formula, space group, case, theory, remark, result
a-InGaZnO4 model prepared by cooling at 3 K/ps, -, metal atom (of those within 4 Å) whose 1s level changes most at an O vacancy (charge +2), HSE06 on r2SCAN geometries, "such values missed their lab check, which had only other elements; a learned potential made the glass; some sites include a lasting rearrangement of the glass", mean absolute ¹¹⁵In NQCC (C_Q) for the 3 sites with 6 O in the first coordination shell 241 MHz
wurtzite GaN, P63mc, "B on Ga's site next to interstitial F, charge 0, spin 1/2, about Cs symmetry, nucleus: Ga with 4 N at 1.94 to 1.96 Å, 2.97 Å from the atom with the most spin, mean of 2 alike", PBEsol on HSE06 geometries, -, ⁶⁹Ga quadrupolar coupling constant C_Q 6.38 MHz; atomic spin population (Voronoi partitioning) 0.002 electrons
an extra Co atom in amorphous Si4O5N2, -, "charge +2, mean over cells' lowest sites", r²SCAN, a learned potential made the glass, Q_B(Co) 1.17 e; net spin moment 3 Bohr magnetons
NbP, "I41md, tetragonal", "isolated [100] wire in vacuum, 1.71 nm in diameter,, wire stoichiometry Nb24P24, 48 atoms in the 1D unit cell", RPBE on rescaled r2SCAN geometries, not checked against measurements, "energy ΔE above the bulk crystalline phase (T = 0 K) 0.465 eV per atom; energy relative to bulk, normalised to the nominal surface area (T = 0 K) 1.97 J/m²"
hexagonal La2O3, P-3m1, "Zr on La's site next to a vacancy of O, charge 0, spin 1/2, on the O site with 4 La at a mean 2.39 Å, about Cs symmetry, nucleus: Zr with 4 O at 2.06 to 2.24 Å, part of the defect and with the most spin", HSE, this charge is never the stable one, atomic spin population (Voronoi partitioning) 0.122 electrons; s contribution to the site's PAW-sphere spin magnetisation -0.003 electrons; N_p↑ − N_p↓ in the atom's PAW sphere 0.002 electrons; atomic d spin population ρ_d (PAW sphere) 0.052 electrons
gaseous BPhCl2, -, name: dichloro(phenyl)borane, binary-encounter-Bethe (BEB) theory on G0W0 levels//ωB97X-D3(BJ), not checked against measurements, total cross section for ionization by electron impact at 10 eV 0.112 Å²; total cross section for ionization by electron impact at 12 eV 0.829 Å²; total cross section for ionization by electron impact at 15 eV 3.29 Å²; total cross section for ionization by electron impact at 20 eV 8.29 Å²; total cross section for ionization by electron impact at 30 eV 15.4 Å²; total cross section for ionization by electron impact at 50 eV 21.1 Å²
Ni2Si, "Pnma, orthorhombic", "gallium diffusing interstitially, lattice parameters b < a < c", r²SCAN, -, "gallium Bader net charge in the minimum-energy state 0.45 e; m_Ga, lowest-energy state 0 Bohr magnetons; ΔV_rel (ground state) 20.5 Å3; shortest Ga-Ni distance in the lowest-energy state 2.34 angstrom; shortest Ga-Si distance in the lowest-energy state 2.64 angstrom"
LaCl3(10-10), -, "reaction La* + 3 Cl* + iPrOH(g) → La vacancy + LaCl2(OiPr)(g) + HCl(g) at a top La atom (originally bonded to 8 Cl), 1.96 nm² cell", RPBE//r2SCAN+rVV10, r2SCAN+rVV10 missed its lab check on which materials etch, overall reaction energy per atom removed 2.62 eV
outward diffusion of H at the Rh(100) surface, -, "the most weakly bound atom of an adsorbed layer of 10.4 H atoms/nm² (6 per cell), with the others left on the surface, from its most stable site up to 2.15 Å deep to that on the surface", BEEF-vdW on rescaled rev-vdW-DF2 geometries, "not checked against measurements; the saddle leads to a state with another adatom moved; not the effective barrier, as the route passes a lower minimum that would trap the atom", "energy of the saddle point relative to the starting site, without zero-point energy 0.16 eV"
α-cristobalite SiO2(101) with 4.9 F per nm², -, "Hf atom (bonded to 4 N, and to F of the surface) of intact adsorbed Hf(NEtMe)4, coverage 0.61 per nm²", r2SCAN ΔSCF on r2SCAN+rVV10 geometries, not checked against measurements; less sure for a transition metal in a compound, "Hf 4f7/2 core-level shift (CLS) referenced to Hf coordinated by 4 N in the free Hf(NEtMe)4 molecule 1.18 eV; initial-state contribution to the Hf 4f7/2 core-level shift relative to Hf bonded to 4 N in gaseous Hf(NEtMe)4 1.70 eV; core-hole screening contribution to the Hf 4f7/2 BE shift, referenced to Hf bonded to 4 N in gaseous tetrakis(ethylmethylamino)hafnium -0.52 eV"
solid La(C12H19N2)3 (C12H19N2 has SMILES CC(C)N=C(C#CC1CC1)[N-]C(C)C), -, "molecular crystal, space group P-1, 2 formula units per primitive cell, hypothetical packing copied from the Ho analogue, an ordered model of a disordered crystal", r2SCAN-D4//rev-vdW-DF2, the same calculation in rev-vdW-DF2 missed its lab check on differences between like compounds, static-lattice sublimation energy 174.6 kJ mol⁻¹; heat of sublimation at 298 K (approximated as static energy − 2RT) 169.6 kJ mol⁻¹; D4 London dispersion contribution to the sublimation energy (no vibrations) 124.0 kJ mol⁻¹
amorphous In-Zn oxide (In:Zn = 1:5), -, "O atom (neighbours Zn at 1.91 Å (which has 4 O), In at 2.11 Å (5 O), In at 2.14 Å (5 O); 2.6 Å from the defect) at an O vacancy holding two H (charge 0; as two H on metals; the missing O was bonded to 4 Zn; nearest metals Zn at 1.7 Å, Zn at 2.0 Å, Zn at 2.1 Å, Zn at 2.6 Å and In at 3.1 Å)", r²SCAN, such values missed their lab check; a learned potential made the glass, ¹⁷O quadrupolar coupling constant C_Q 3.57 MHz; η (EFG) 0.49
cubic CaF2, -, "vanadium diffusing interstitially, path: the lowest for long-range travel, charge +2", GGA-PBEsol, depends on the cell's size; the supercell may bias an open shell's anisotropy; not checked against measurements, "minimum ∂E_m/∂ε_biax over orientations, (001) plane, tensile strain positive -125 meV/%; dE_m/dε for in-plane biaxial strain, (001) plane (ε > 0 in tension, max. over orientations) -64 meV/%; lower limit over orientations of the slope of hopping barrier versus tensile strain, uniaxial loading along [110] -116 meV/%; upper limit over orientations of the slope of hopping barrier versus tensile strain, uniaxial loading along [110] 59 meV/%"
Pd2Si, P-62m, "Co migration by the vacancy mechanism, on Pd's site, paired with a vacancy of Pd", optB86b-vdW on r2SCAN geometries, not checked against measurements; a lower path may be missing; activation energies built on it missed their lab check, "migration barrier within the (001) plane 1.68 eV; upper limit on the migration energy for diffusion in all three dimensions 1.81 eV; peak energy of the highest impurity–vacancy exchange step, measured from the most strongly bound impurity–vacancy pair 1.81 eV"
wurtzite AlN, "P63mc, hexagonal", "defect pair of zinc substituting for aluminum and zirconium substituting for aluminum (Zn(Al)–Zr(Al)), charge -1, spin 1/2, about Cs symmetry, nucleus: Al with 4 N at 1.84 to 1.90 Å, 3.26 Å from the atom with the most spin, mean of 2 alike", PBEsol on HSE06 geometries, -, atomic spin population (Voronoi partitioning) 0.009 electrons
zinc blende GaN co-doped with 4.17% Sr and 4.17% Hf on the cation sites, -, "unstressed, disorder represented by a single Ga44Sr2Hf2N48 quasirandom cell", r²SCAN, not checked against measurements, unit-cell parameter a 4.560 angstrom
zero-bias MIM junction of FE Hf0.5Zr0.5O2(001) (Pca2_1) with W(110) on both sides, -, "film 8 cation planes thick, ordered alloying, bcc W at the film's in-plane lattice constant, sharp monodomain, cubic fluorite reference for P, Mo monolayer substituting the top electrode's film-side first plane, polarization pointing from the bottom interface toward the top", PBEsol with a finer k-mesh on r2SCAN+rVV10 geometries, the same calculation in HSE06 missed its lab check, electron Schottky barrier height with polarization pointing away from the interface 1.29 eV; n-type SBH (polarization into the interface) 1.39 eV; Φ_p (P pointing away from the interface) 2.77 eV; hole barrier Φ_h at the interface with positive bound polarization charge 2.66 eV
SiH3Cl* dissociation into SiH3* and Cl* on Si-terminated CoSi2(111) with 5.4 preadsorbed Co atoms per nm², -, simulation cell of 1.12 nm² in the surface plane, RPBE//rev-vdW-DF2, "an adsorbed state may be short-lived; it may split as it lands; the barrier may be too low, as DFT didn't follow the whole path", "E_TS − E_IS, with the adsorbed reactant as initial state 0.53 eV"
Rh2Si, Pnma, "Co2Si-type structure, axes b < a < c, in tension along [100], other stresses relaxed", GGA-PBEsol, -, "σ_true (tension, ε = 23.8%) 14.0 GPa; σ_true (tension, ε = 24.4%) 13.9 GPa; σ_true (tension, ε = 25%) 13.6 GPa"
amorphous ternary oxide containing indium and gallium in a mole ratio of 1 to 2, -, "Ga atom (neighbours O at 1.81, 1.95 and 1.96 Å; H at 1.54 Å; nearest metal Ga at 3.11 Å; 1.54 Å from the defect) at an O vacancy holding one H (charge -1; as H on metal; the missing O was bonded to 3 Ga; nearest metals Ga at 1.9 Å, Ga at 2.2 Å, Ga at 2.5 Å, Ga at 2.5 Å and Ga at 2.9 Å)", r²SCAN, "not checked against measurements; a learned potential made the glass; metals trap two of the electrons, and in HSE06 such forms are almost never as stable as charge +1; includes a lasting rearrangement of the glass; without the cell's charged background, about 0.2 eV higher per unit of positive charge; with the core hole its sign may differ", "initial-state Ga 1s core-level binding energy shift relative to the Ga average in the defect-free film 0.02 eV; Ga 1s BE shift (initial state only, same atom, defective minus pristine) -0.09 eV"
"ZrO2(-111) (monoclinic, hydroxylated, bridging OH at 4.5 nm⁻²)", -, "F atom (bonded to C, and to Zr of the surface) of intact adsorbed octafluorocyclobutane, areal coverage of 0.75 per square nanometer", HSE06 ΔSCF on r2SCAN+rVV10 geometries, not checked against measurements, "E_B(F 1s) − E_B(F 1s, F bonded to C in C4F8 gas) -0.77 eV"
amorphous ternary oxide containing gallium and zinc in a mole ratio of 2 to 1, -, "O atom (bonded to 3 Ga; 3.47 Å from the defect) at an O vacancy holding two H (charge 0; as two H on metals; the missing O was bonded to 2 Ga and 2 Zn; nearest metals Zn at 1.7 Å, Ga at 2.0 Å, Ga at 2.2 Å, Zn at 2.4 Å and Zn at 3.5 Å)", HSE06 on r2SCAN geometries, such values missed their lab check; a learned potential made the glass, ¹⁷O quadrupolar coupling constant C_Q 4.82 MHz
bare Cu(111), -, "surface Cu atom (bonded to 3 Cu, and to C of the adsorbate; 1.9 Å above the adsorbate-free surface's top heavy atom) beside the adsorbed product of the step AlMe* → Al* + Me* (earlier: AlMe3 monomer dissociates at its bond to Me, then the fragment gives Me to the face), coverage 1.14 per nm²", r2SCAN ΔSCF on r2SCAN+rVV10 geometries, "its lab check passed, but had no case like this; the product may have lower forms", "Cu 2p3/2 core-level binding energy (CLBE, Fermi-level reference, aligned to one measured peak) 932.09 eV; Cu 2p3/2 core-level shift with respect to the substrate line -0.72 eV; initial-state component of the Cu 2p3/2 binding energy shift with respect to the substrate line -0.75 eV; final-state (screening) contribution to the Cu 2p3/2 binding energy shift from the substrate line 0.03 eV"
"O2_ads → 2 O_ads on Ir(211) (preadsorbed Cp, 1.6 nm⁻²)", -, simulation cell of 1.82 nm² in the surface plane, rev-vdW-DF2, this method missed its lab check on clean surfaces' barriers; the clean surface's value is doubtful; the clean surface's cell may differ in width, "E_TS(covered) − E_TS(clean), both relative to the gas phase -0.04 eV"